DFT results

With r²SCAN, we obtain for LaAg2Al4 (Cmmm) a number of 3p electrons per aluminum atom in filled states of 2.2 and a mean energy of the filled aluminum 3p states measured from the Fermi level of -3.67 eV.

Calculations on CaMg2Au4In (R-3m) with r²SCAN yield a number of 5d electrons per gold atom in filled states of 9.8, a mean energy of the filled gold 5d states measured from the Fermi level of -4.86 eV, a number of 5s electrons per indium atom in filled states of 1.5, a mean energy of the filled indium 5s states measured from the Fermi level of -5.86 eV, a number of 5p electrons per indium atom in filled states of 2.8 and a mean energy of the filled indium 5p states measured from the Fermi level of -3.79 eV.

Calculations on TiCoIrIn (F-43m) with r²SCAN yield a number of 5s electrons per indium atom in filled states of 1.2, a mean energy of the filled indium 5s states measured from the Fermi level of -7.07 eV, a number of 5p electrons per indium atom in filled states of 2.6 and a mean energy of the filled indium 5p states measured from the Fermi level of -3.70 eV.

With r²SCAN, we obtain for Ba2GeIr3O12 (R-3m) a number of 5p electrons per barium atom in filled states of 5.9, a mean energy of the filled barium 5p states measured from the Fermi level of -12.40 eV, a number of 4s electrons per germanium atom in filled states of 0.5, a mean energy of the filled germanium 4s states measured from the Fermi level of -8.78 eV, a number of 4p electrons per germanium atom in filled states of 0.9 and a mean energy of the filled germanium 4p states measured from the Fermi level of -6.07 eV.

Calculations on MgIrCuZn (F-43m) with r²SCAN yield a number of 5d electrons per iridium atom in filled states of 8.7, a mean energy of the filled iridium 5d states measured from the Fermi level of -2.39 eV, a number of 3d electrons per copper atom in filled states of 9.8, a mean energy of the filled copper 3d states measured from the Fermi level of -3.16 eV, a number of 3d electrons per zinc atom in filled states of 10 and a mean energy of the filled zinc 3d states measured from the Fermi level of -7.24 eV.

Calculations on KIn3O2F6 (P-3m1) with r²SCAN yield a number of 3p electrons per potassium atom in filled states of 6.0, a VBM-referenced center of mass of the occupied K 3p partial DOS of -10.18 eV, a number of 5s electrons per indium atom in filled states of 0.5, a VBM-referenced center of mass of the occupied In 5s partial DOS of -4.46 eV, a number of 5p electrons per indium atom in filled states of 0.6 and a VBM-referenced center of mass of the occupied In 5p partial DOS of -2.96 eV.

With r²SCAN, we obtain for Pd6As2Se (C2/m) a number of 4p electrons per selenium atom in filled states of 4.4 and a mean energy of the filled selenium 4p states measured from the Fermi level of -3.91 eV.

With r²SCAN, we obtain for Ag15InAl4 (P4/mmm) a number of 3p electrons per aluminum atom in filled states of 2.6 and a mean energy of the filled aluminum 3p states measured from the Fermi level of -3.49 eV.

Calculations on Sr3Pd2Sn7 (Cmmm) with r²SCAN yield a number of 4d electrons per palladium atom in filled states of 9.4, a mean energy of the filled palladium 4d states measured from the Fermi level of -3.46 eV, a number of 5s electrons per tin atom in filled states of 1.6, a mean energy of the filled tin 5s states measured from the Fermi level of -7.17 eV, a number of 5p electrons per tin atom in filled states of 2.9 and a mean energy of the filled tin 5p states measured from the Fermi level of -2.53 eV.

Calculations on BiICl2 (C2/m) with r2SCAN+rVV10 yield a number of 6s electrons per bismuth atom in filled states of 2.0, a VBM-referenced center of mass of the occupied Bi 6s partial DOS of -9.43 eV, a number of 6p electrons per bismuth atom in filled states of 2.0, a number of 5p electrons per iodine atom in filled states of 5.2, a VBM-referenced center of mass of the occupied I 5p partial DOS of -1.00 eV and a number of 3p electrons per chlorine atom in filled states of 5.4.

Calculations on CoIrGe4 (P4/mmm) with r²SCAN yield a number of 4p electrons per germanium atom in filled states of 2.6 and a mean energy of the filled germanium 4p states measured from the Fermi level of -4.24 eV.

With r²SCAN, we obtain for YSn (Cmcm) a number of 4d electrons per yttrium atom in filled states of 2.1, a mean energy of the filled yttrium 4d states measured from the Fermi level of -1.92 eV, a number of 5s electrons per tin atom in filled states of 1.3, a mean energy of the filled tin 5s states measured from the Fermi level of -7.74 eV, a number of 5p electrons per tin atom in filled states of 2.9 and a mean energy of the filled tin 5p states measured from the Fermi level of -2.60 eV.

With r²SCAN, we obtain for ScCu6Al6 (Immm) a number of 3d electrons per scandium atom in filled states of 2.1, a mean energy of the filled scandium 3d states measured from the Fermi level of -1.90 eV, a number of 3d electrons per copper atom in filled states of 9.7, a mean energy of the filled copper 3d states measured from the Fermi level of -3.86 eV, a number of 3p electrons per aluminum atom in filled states of 2.5 and a mean energy of the filled aluminum 3p states measured from the Fermi level of -3.92 eV.

Calculations on La2Cu3AuSn4 (P-4m2) with r²SCAN yield a number of 5d electrons per gold atom in filled states of 9.6, a mean energy of the filled gold 5d states measured from the Fermi level of -5.16 eV, a number of 5s electrons per tin atom in filled states of 1.4, a mean energy of the filled tin 5s states measured from the Fermi level of -7.64 eV, a number of 5p electrons per tin atom in filled states of 3.0 and a mean energy of the filled tin 5p states measured from the Fermi level of -2.96 eV.

Calculations on BaPd4CuSb2 (R-3m) with r²SCAN yield a number of 5s electrons per antimony atom in filled states of 1.6, a mean energy of the filled antimony 5s states measured from the Fermi level of -9.96 eV, a number of 5p electrons per antimony atom in filled states of 3.6 and a mean energy of the filled antimony 5p states measured from the Fermi level of -3.60 eV.

With r2SCAN+U, we obtain for huntite-type TbFe3(BO3)4 a number of 5d electrons per terbium atom in filled states of 1.1, a VBM-referenced center of mass of the occupied Tb 5d partial DOS of -3.46 eV, a number of 3d electrons per iron atom in filled states of 5.6, a VBM-referenced center of mass of the occupied Fe 3d partial DOS of -5.84 eV, a number of 2p electrons per boron atom in filled states of 1.0 and a VBM-referenced center of mass of the occupied B 2p partial DOS of -4.83 eV.